GaIn₃S₄ (R3m, rhombohedral) by rVV10 → mean electron mass 0.10 m_e
IBrCl2 (P-1) by r2SCAN+D3(BJ) (remark: without LO-TO splitting) → top optical phonon 307 cm-1
AgSe₂Zr (P3̄m1, trigonal) by HISS (remark: without LO-TO splitting) → top optical phonon 249 cm-1
GePb₄Te₅ (I4/mmm, tetragonal) by PBEsol (remark: doubtful) → hole mass (harmonic mean over directions) 0.090 m_e
Fe₂NbZr (P4/mmm, tetragonal) by HSE06 (remark: doubtful) → net moment 0.75 μB/atom
LaCoIrGe2 (I-4m2) by r2SCAN → energy of formation -0.68 eV/atom
2H-WSe2 (P63/mmc), -3% uniaxial strain along [0001], other dimensions held by LDA → energy relative to the unstrained cell 3.916 meV/atom, uniaxial stress, positive in tension -2.260 GPa
CoH₆La (R3̄m, rhombohedral), under biaxial strain of -1.5% in the (0001) plane, other dimensions fixed by LDA → static permittivity 26.6
CsNa2As (Fm-3m) by SCAN → volume 28.6 Å³/atom
TiRuCoGa (F-43m), at 4 GPa by r2SCAN → density of states within about 0.2 eV of the Fermi level 0.109 states/eV per atom
InAl2N3 (I-4m2) by ωB97X → calculated smallest direct gap 8.088 eV
monoclinic Ga2S3 (Cc), -0.5% uniaxial strain along [010] by PBEsol → lowest optical phonon at the zone centre (negative if imaginary) 67.58 cm⁻¹
Ag₂CuIn (Pmm2, orthorhombic) by MACE-MPA-0 (machine-learned potential) (remark: doubtful: it relaxed to a cell whose proportions differ from the given one's by over 8%) → volume 17.6 Å³/atom
F₆MgTi (R3̄, rhombohedral) by PBEsol (remark: without LO-TO splitting) → top optical phonon 664 cm-1
C54 Ge₂Ti, under biaxial strain of +1% in the (001) plane, other dimensions fixed by LDA → lowest optical phonon at the zone centre (negative if imaginary) 87.22 cm⁻¹
Au₄GaSc₂Zn (P4/mmm, tetragonal) by PBEsol → energy of formation -0.64 eV/atom
CdSe₂Zn (P4̄m2, tetragonal) by PBEsol (remark: without LO-TO splitting) → top optical phonon 218 cm-1
AgAuGeMgS₄ (I4̄, tetragonal) by r2SCAN+D3(BJ) (remark: doubtful: it includes the strain energy of another functional's geometry) → energy of formation -0.61 eV/atom
Pb2Cd2SSe3 (R3m) by SevenNet-l3i5 (machine-learned potential) → shear modulus (Hill average) 18.20 GPa, Young's modulus (Hill average) 48.76 GPa, elastic constant C11 73.01 GPa, elastic constant C12 45.47 GPa, elastic constant C13 37.01 GPa, elastic constant C33 71.74 GPa
BaNiO₃ (P6₃mc, hexagonal), uniaxial [11̄00] strain of +1.6% by MACE-MPA-0 (machine-learned potential) → energy relative to the unstrained cell 1.574 meV/atom, uniaxial stress, positive in tension 2.341 GPa
Li₇Zn (Fm3̄m, cubic) by r2SCAN → energy of formation -0.02 eV/atom
MgO (P42/mnm), -1% uniaxial strain along [110] by HSE06 → calculated band gap 5.02 eV; vs experimental value: unstrained MgO (Fm-3m): band gap = 7.8 eV (direct)
Ge₂Ru₅Si₃ (P4/mmm, tetragonal) by PET-OMAD-S (machine-learned potential) → energy of formation -0.55 eV/atom
Cs₃RbTe₂ (P4̄m2, tetragonal), biaxially strained by -1.5% in the (001) plane by HSE06 → lowest optical phonon at the zone centre (negative if imaginary) 37.58 cm⁻¹